Simulation summary

| formula | space group | case | functional | remark | result |
|---|---|---|---|---|---|
| c-boron arsenide | - | vanadium replacing B | r²SCAN with HSE06 band edges | this method missed its lab check on levels | zero-phonon line for hole capture in charge state -1 1.08 eV; dFC (hole capture, initial charge state -1) 0.10 eV; average phonon energy ⟨ħω⟩ for hole trapping at a defect of charge -1 56 meV; lower bound to the Huang-Rhys S factor for hole capture at a centre in charge state -1 1.7; classical NMP hole-capture barrier (initial charge state -1) 2.48 eV; 300 K emission peak width (FWHM) for capture of a VBM hole by the -1 charge state 0.19 eV |
| ordered GeSe0.75S0.25 | P-1 | Pd_Ge, ordered alloy, host site 2i (neighbors: 1 × S, 2 × Se, ⟨d⟩ = 2.53 Å) | r²SCAN+rVV10 with HSE06 band edges | a charge may not be stable | ZPL (e⁻ capture at q = -1) 0.77 eV; structural relaxation energy after a defect of charge -1 captures an electron 0.43 eV |
| ordered In0.5Al0.5P | P-4m2 | Mn_Al | hybrid DFT (HSE06) | this method missed its lab check on levels | ZPL (e⁻ capture at q = 0) 1.95 eV; structural relaxation energy after a defect of charge 0 captures an electron 0.21 eV; avg. phonon energy (e⁻ capture at q = 0) 33 meV; lower-bound estimate of the Huang–Rhys parameter S for electron trapping in charge state 0 6.5; classical NMP barrier (e⁻ capture, initial charge state 0) 3.50 eV; free-to-bound emission peak (radiative electron capture, initial q = 0) 1.73 eV |
| Dy2O3 (dysprosium(III) oxide) | Ia-3 | Li_Dy, substitutional site 8a, coordination number 6 with O ligands, mean bond length at the site 2.28 Å | r²SCAN with HSE06 band edges + a polaron self-interaction correction | - | ZPL (e⁻ capture at q = -1) 3.89 eV; structural relaxation energy after a defect of charge -1 captures an electron 1.10 eV; avg. phonon energy (e⁻ capture at q = -1) 47 meV; lower-bound estimate of the Huang–Rhys parameter S for electron trapping in charge state -1 23.6; classical NMP barrier (e⁻ capture, initial charge state -1) 1.78 eV; emission linewidth at 300 K for electron capture by the -1 charge state 0.63 eV |
| ordered Hf0.5Zr0.5O2 | P-1 | Ag_i, alloy with an ordered atomic arrangement | hybrid DFT (HSE06) | a lower state may be missing; the carriers may be the host's own; this method missed its lab check on levels | ZPL (e⁻ capture at q = +2) 3.89 eV; structural relaxation energy after a defect of charge +2 captures an electron 1.43 eV; avg. phonon energy (e⁻ capture at q = +2) 60 meV; classical NMP barrier (e⁻ capture, initial charge state +2) 1.06 eV; free-to-bound emission peak (radiative electron capture, initial q = +2) 2.46 eV; emission linewidth at 300 K for electron capture by the +2 charge state 0.76 eV |
| ordered In0.25Al0.75P | P-43m | Ag_In, alloy with an ordered atomic arrangement | hybrid DFT (HSE06) | - | ZPL (e⁻ capture at q = -1) 1.18 eV; structural relaxation energy after a defect of charge -1 captures an electron 0.20 eV; avg. phonon energy (e⁻ capture at q = -1) 37 meV; lower-bound estimate of the Huang–Rhys parameter S for electron trapping in charge state -1 5.5; classical NMP barrier (e⁻ capture, initial charge state -1) 1.19 eV; free-to-bound emission peak (radiative electron capture, initial q = -1) 0.98 eV |
| MgZn7Se8 | F-43m | interstitial Ta, an ordered alloy | r²SCAN with HSE06 band edges | a lower state may be missing | zero-phonon line for hole capture in charge state +1 1.97 eV; dFC (hole capture, initial charge state +1) 0.52 eV; average phonon energy ⟨ħω⟩ for hole trapping at a defect of charge +1 18 meV; lower bound to the Huang-Rhys S factor for hole capture at a centre in charge state +1 28.4; classical NMP hole-capture barrier (initial charge state +1) 1.00 eV; 300 K emission peak width (FWHM) for capture of a VBM hole by the +1 charge state 0.39 eV |
| rhombohedral yttrium oxyfluoride | - | K_Y | DD-RSH-CAM | - | ZPL (e⁻ capture at q = -1) 5.45 eV; structural relaxation energy after a defect of charge -1 captures an electron 1.69 eV; avg. phonon energy (e⁻ capture at q = -1) 43 meV; lower-bound estimate of the Huang–Rhys parameter S for electron trapping in charge state -1 39.3; classical NMP barrier (e⁻ capture, initial charge state -1) 2.09 eV; free-to-bound emission peak (radiative electron capture, initial q = -1) 3.76 eV |
| MgAl2O4 spinel | Fd-3m | Y on Al's site | DD-RSH-CAM | - | ZPL (e⁻ capture at q = +1) 7.77 eV; structural relaxation energy after a defect of charge +1 captures an electron 1.52 eV; avg. phonon energy (e⁻ capture at q = +1) 72 meV; lower-bound estimate of the Huang–Rhys parameter S for electron trapping in charge state +1 21.1; classical NMP barrier (e⁻ capture, initial charge state +1) 6.39 eV; free-to-bound emission peak (radiative electron capture, initial q = +1) 6.24 eV |
| InAl3As4 | P-43m | Ca on Al's site, an ordered alloy | DD-RSH-CAM | not converged with the cell's size; this method missed its lab check on levels | ZPL (e⁻ capture at q = 0) 1.94 eV; structural relaxation energy after a defect of charge 0 captures an electron 0.25 eV; avg. phonon energy (e⁻ capture at q = 0) 25 meV; lower-bound estimate of the Huang–Rhys parameter S for electron trapping in charge state 0 10.2; classical NMP barrier (e⁻ capture, initial charge state 0) 2.84 eV; free-to-bound emission peak (radiative electron capture, initial q = 0) 1.69 eV |
| Si2CN4 (silicon carbodiimide nitride) | Aea2 | Ti_i | DD-RSH-CAM | a lower state may be missing; this method missed its lab check on levels | ZPL (e⁻ capture at q = +2) 3.83 eV; structural relaxation energy after a defect of charge +2 captures an electron 1.92 eV; avg. phonon energy (e⁻ capture at q = +2) 55 meV; lower-bound estimate of the Huang–Rhys parameter S for electron trapping in charge state +2 34.8; classical NMP barrier (e⁻ capture, initial charge state +2) 0.47 eV; free-to-bound emission peak (radiative electron capture, initial q = +2) 1.91 eV |
| ordered Mg0.5Zn0.5O | Pmc21 | Au_Mg, alloy with an ordered atomic arrangement | DD-RSH-CAM | this method missed its lab check on levels | zero-phonon line for hole capture in charge state -1 3.28 eV; dFC (hole capture, initial charge state -1) 0.99 eV; average phonon energy ⟨ħω⟩ for hole trapping at a defect of charge -1 48 meV; lower bound to the Huang-Rhys S factor for hole capture at a centre in charge state -1 20.5; classical NMP hole-capture barrier (initial charge state -1) 1.31 eV; emission peak energy for radiative hole capture in charge state -1 2.28 eV |
| luzonite-type Ga0.75Al0.25As | - | Sn_As, alloy with an ordered atomic arrangement | DD-RSH-CAM | this method missed its lab check on levels | ZPL (e⁻ capture at q = 0) 1.42 eV |
| ordered In0.75Al0.25As | P-43m | Ar_i, alloy with an ordered atomic arrangement | r²SCAN+rVV10 with HSE06 band edges | the carriers may be the host's own; a lower state may be missing | zero-phonon line for hole capture in charge state +1 0.59 eV; dFC (hole capture, initial charge state +1) 0.70 eV; classical NMP hole-capture barrier (initial charge state +1) 0.00 eV |
| ordered Sc0.125Al0.875N | Cm | Nb_Al, ordered-alloy cell, site 2a, N coordination number 4, mean interatomic distance to these N atoms 1.91 Å | r²SCAN with HSE06 band edges | - | zero-phonon line for hole capture in charge state +1 2.95 eV; dFC (hole capture, initial charge state +1) 0.76 eV; average phonon energy ⟨ħω⟩ for hole trapping at a defect of charge +1 88 meV; lower bound to the Huang-Rhys S factor for hole capture at a centre in charge state +1 8.7; classical NMP hole-capture barrier (initial charge state +1) 1.58 eV; 300 K emission peak width (FWHM) for capture of a VBM hole by the +1 charge state 0.63 eV |
| rhombohedral lanthanum aluminum oxide | R-3c | F_i | r²SCAN with HSE06 band edges | a lower state may be missing | ZPL (e⁻ capture at q = 0) 3.30 eV; structural relaxation energy after a defect of charge 0 captures an electron 1.96 eV; avg. phonon energy (e⁻ capture at q = 0) 63 meV; lower-bound estimate of the Huang–Rhys parameter S for electron trapping in charge state 0 31.2; classical NMP barrier (e⁻ capture, initial charge state 0) 0.23 eV; emission linewidth at 300 K for electron capture by the 0 charge state 0.90 eV |
| WO3 (tungstic oxide) | P21/c | Ru_i | DD-RSH-CAM | a lower state may be missing; a less sure level; this method missed its lab check on levels | ZPL (e⁻ capture at q = +5) 2.12 eV; structural relaxation energy after a defect of charge +5 captures an electron 0.81 eV; avg. phonon energy (e⁻ capture at q = +5) 74 meV; lower-bound estimate of the Huang–Rhys parameter S for electron trapping in charge state +5 10.9; classical NMP barrier (e⁻ capture, initial charge state +5) 0.53 eV; free-to-bound emission peak (radiative electron capture, initial q = +5) 1.31 eV |
| ordered ZnSe0.25S0.75 | P-43m | Si_Zn, alloy with an ordered atomic arrangement | r²SCAN with HSE06 band edges | - | zero-phonon line for hole capture in charge state 0 2.00 eV; dFC (hole capture, initial charge state 0) 0.78 eV; average phonon energy ⟨ħω⟩ for hole trapping at a defect of charge 0 31 meV; lower bound to the Huang-Rhys S factor for hole capture at a centre in charge state 0 25.0; classical NMP hole-capture barrier (initial charge state 0) 0.48 eV; 300 K emission peak width (FWHM) for capture of a VBM hole by the 0 charge state 0.50 eV |
| orthorhombic antimony(III) sulfide | - | Nb_Sb, at the 4c position, 5 × S at ⟨d⟩ = 2.70 Å | r²SCAN+rVV10 with HSE06 band edges | - | zero-phonon line for hole capture in charge state +1 1.09 eV; dFC (hole capture, initial charge state +1) 0.32 eV; average phonon energy ⟨ħω⟩ for hole trapping at a defect of charge +1 27 meV; lower bound to the Huang-Rhys S factor for hole capture at a centre in charge state +1 11.6; classical NMP hole-capture barrier (initial charge state +1) 0.48 eV; 300 K emission peak width (FWHM) for capture of a VBM hole by the +1 charge state 0.31 eV |
| YAG (Y3Al5O12) | Ia-3d | Ag on Al's site, on the 16a site with 6 O neighbours at a mean 1.92 Å | DD-RSH-CAM | - | zero-phonon line for hole capture in charge state -2 4.55 eV; dFC (hole capture, initial charge state -2) 1.46 eV; average phonon energy ⟨ħω⟩ for hole trapping at a defect of charge -2 61 meV; lower bound to the Huang-Rhys S factor for hole capture at a centre in charge state -2 24.0; classical NMP hole-capture barrier (initial charge state -2) 1.64 eV; emission peak energy for radiative hole capture in charge state -2 3.09 eV |
| Ta3N5 | Cmcm | Mn on Ta's site, on the 8f site with 6 N neighbours at a mean 2.09 Å | hybrid DFT (HSE06) | a lower state may be missing; this method missed its lab check on levels | zero-phonon line for hole capture in charge state -2 1.38 eV; dFC (hole capture, initial charge state -2) 0.66 eV; average phonon energy ⟨ħω⟩ for hole trapping at a defect of charge -2 60 meV; lower bound to the Huang-Rhys S factor for hole capture at a centre in charge state -2 10.9; classical NMP hole-capture barrier (initial charge state -2) 0.20 eV; emission peak energy for radiative hole capture in charge state -2 0.73 eV |
| CuAu-ordered Ga0.5Al0.5As | P-4m2 | Ni_i, alloy with an ordered atomic arrangement | hybrid DFT (HSE06) | a lower state may be missing; this method missed its lab check on levels | ZPL (e⁻ capture at q = +1) 1.16 eV; structural relaxation energy after a defect of charge +1 captures an electron 0.19 eV; avg. phonon energy (e⁻ capture at q = +1) 31 meV; lower-bound estimate of the Huang–Rhys parameter S for electron trapping in charge state +1 6.2; classical NMP barrier (e⁻ capture, initial charge state +1) 1.23 eV; free-to-bound emission peak (radiative electron capture, initial q = +1) 0.97 eV |
| ZrSiO4 (zirconium orthosilicate) | I41/amd | Ta_Zr | DD-RSH-CAM | this method missed its lab check on levels | zero-phonon line for hole capture in charge state 0 5.51 eV; dFC (hole capture, initial charge state 0) 1.00 eV; average phonon energy ⟨ħω⟩ for hole trapping at a defect of charge 0 96 meV; lower bound to the Huang-Rhys S factor for hole capture at a centre in charge state 0 10.4; classical NMP hole-capture barrier (initial charge state 0) 5.07 eV; emission peak energy for radiative hole capture in charge state 0 4.51 eV |
| Al4Sb3As | P-43m | F on Sb's site, an ordered alloy | r²SCAN+rVV10 with HSE06 band edges | - | ZPL (e⁻ capture at q = +2) 0.99 eV; structural relaxation energy after a defect of charge +2 captures an electron 0.43 eV; avg. phonon energy (e⁻ capture at q = +2) 15 meV; lower-bound estimate of the Huang–Rhys parameter S for electron trapping in charge state +2 29.2; classical NMP barrier (e⁻ capture, initial charge state +2) 0.19 eV; emission linewidth at 300 K for electron capture by the +2 charge state 0.35 eV |